Crystal	Space group	Functional	Magnetic moment per atom [μB per atom]
NaZr8In4Al2N4	No. 25	DFT (PBEsol)	0.00